Na2CaSnCl6 [R3]
functional: DFT (r2SCAN)
lowest optical phonon frequency at Γ (imaginary shown as negative): 71.11 cm-1

Al1 Ti1 Y1 [P4/nmm]
functional: hybrid DFT (HSE06)
lowest optical phonon frequency at Γ (imaginary shown as negative): 114.4 cm-1

TiSnS4 [P3m1], -2% biaxial strain in the (0001) plane
functional: PET-OMat-S+D3(BJ) (machine-learned potential)
lowest optical phonon frequency at Γ (imaginary shown as negative): 19.08 cm-1

Be3 Cd2 S1 Te4 [R3m]
functional: DFT-PBEsol
lowest optical phonon frequency at Γ (imaginary shown as negative): 28.70 cm-1

infinite-layer CaCuO2, +3% biaxial strain parallel to (100)
functional: DFT (LDA)
lowest optical phonon frequency at Γ (imaginary shown as negative): 31.87 cm-1

Bi1 I6 In1 Rb2 [R-3]
functional: DFT-PBEsol
lowest optical phonon frequency at Γ (imaginary shown as negative): 22.61 cm-1

H5NI2 [Imm2]
functional: PET-MAD-S 1.6+D3(BJ) (machine-learned potential)
lowest optical phonon frequency at Γ (imaginary shown as negative): 30.43 cm-1

Br1 H1 I1 Li1 [Pm]
functional: DFT-PBEsol
lowest optical phonon frequency at Γ (imaginary shown as negative): 22.16 cm-1
⟨ε_∞⟩: 3.814
mean long-wavelength refractive index: 1.953

Ca2 Ga1 In3 Te8 [Pm]
functional: DFT-PBEsol
lowest optical phonon frequency at Γ (imaginary shown as negative): 28.04 cm-1

Bi1 Ca2 Mg1 N1 [P4/mmm]
functional: optPBE-vdW
lowest optical phonon frequency at Γ (imaginary shown as negative): 80.12 cm-1

ordered In0.8Ga0.2P [Imm2]
functional: DFT-PBEsol
lowest optical phonon frequency at Γ (imaginary shown as negative): 55.84 cm-1

In1 Zr3 [Pmmm]
functional: DFT-PBEsol
lowest optical phonon frequency at Γ (imaginary shown as negative): 111.2 cm-1
total EPC strength λ: 0.822
conduction-electron mean free path at 300 K: 2.646 nm

Cs1 Rh1 Se2 [R3m]
functional: DFT (r2SCAN)
lowest optical phonon frequency at Γ (imaginary shown as negative): 62.15 cm-1
orientation-averaged phonon thermal conductivity at 300 K: 5.007 W/(m K)
phonon thermal conductivity κ_ph in the plane normal to c at 300 K: 6.247 W/(m K)
c-axis phonon thermal conductivity κ_ph at T = 300 K: 2.526 W/(m K)
average κ_L at 300 K (isotopically pure): 5.075 W/(m K)

Co1 Mn2 Sn1 [F-43m], -1% biaxial strain parallel to (111)
functional: DFT (r2SCAN)
lowest optical phonon frequency at Γ (imaginary shown as negative): 138.4 cm-1

Al2 Ga1 Mg2 [P2/m]
functional: DFT-PBEsol
lowest optical phonon frequency at Γ (imaginary shown as negative): 66.28 cm-1

LiGa3As2Te2 [P-4m2]
functional: DFT (r2SCAN)
lowest optical phonon frequency at Γ (imaginary shown as negative): 43.92 cm-1